Simulation summary

* pristine Rh(111), surface Rh atom (bonded to 9 Rh, and to W of the adsorbate; level with the adsorbate-free surface's top heavy atom) beside reacted W(CO)6 (split into C4O4W (on Rh) and 2 × CO (on Rh)), surface concentration Γ = 1.01 nm⁻²: PBEsol ΔSCF on r2SCAN+rVV10 geometries (remark: its lab check passed, but had no case like this; other products may be lower) Rh 3d5/2 core-electron binding energy (CEBE) from EF on a scale anchored to one measured line 307.09 eV, Rh 3d5/2 relative binding energy (substrate line set to zero) -0.12 eV